Task: estimate the r2SCAN+SOC result for Ag9PdCu6 [Pm] (close pair) (remark: doubtful: it includes the strain energy of another functional's geometry).
Answer: pairwise interaction energy ΔE_int (positive = repulsive) 0.141 eV

Task: estimate the HSE06 hybrid DFT result for a neutral vacant Cr site (site 3 of 3) in TlCr5S8 [C2/m] (supercell of 28 atoms) (remark: not the ground state; doubtful).
Answer: calculated largest Eg near the Fermi energy 0.659 eV and highest spin magnetic moment among all atomic sites 2.951 μ_B

Q: What does DFT (PBEsol) give for the (101) CrNi4 surface [I4/m] (8.7 Å slab)?
A: The density of states within about 0.2 eV of the Fermi energy is 1.459 states/eV per atom.

Q: What does DFT (PBEsol) give for Ru at the Fe position in FeRhNi6 [P4/mmm] (substitution level 1/4)?
A: The lattice parameter a is 5.011 Å, the lattice parameter c is 3.524 Å, the mean dopant–neighbour distance over the 12 closest atoms is 2.508 Å and the relative change in volume per atom is 0.557 %.

Task: estimate the AM05 result for Sn at the Si position in LaRhSi [P2_13] (substitution level 1/8).
Answer: density of states within about 0.4 eV of the Fermi energy 0.489 states/eV per atom

Task: estimate the DFT (PBEsol) result for the (001) Rh4Ni surface [Immm] (13.2 Å slab).
Answer: calculated band gap 0.0 eV

Task: estimate the BLYP result for Mg at the Ti position (site 1 of 2) in TiAl3 [I4/mmm] (Mg doping level: 12.5%).
Answer: density of states within about 0.4 eV of the Fermi energy 0.402 states/eV per atom

Q: What does MACE-MPA-0 (machine-learned potential) give for ZrNbFe2P2 [Pmn2_1]?
A: The G_VRH is 113.9 GPa, the isotropic Young's modulus in the Voigt–Reuss–Hill (VRH) scheme is 295.8 GPa, the ω_max(Γ) of the simulation cell is 402.3 cm-1, the mixing energy relative to ZrFeP and NbFeP in the Pnma structure is 8.057 meV/atom, the Poisson's ratio (Hill) is 0.298 and the longitudinal sound speed in the polycrystalline material is 7.315 km/s.